Simulation summary

With PBEsol ΔSCF on r2SCAN+rVV10 geometries, we obtain for a C atom (in a molecule with no bond to the surface; bonded to 2 H, O and C; one of 4 alike) of intact adsorbed Si(OEt)4 on amorphous SiO2 bearing 4.1 OH groups per square nanometer (adsorbate coverage of 0.69 per nm²) (remark: not checked against measurements; one small patch, and a learned potential made the glass; the surface is metastable, as it has a lower form) a core-level C 1s binding-energy shift (relative to C bonded to 2 H, O and C in gaseous Si(OEt)4) of 0.17 eV.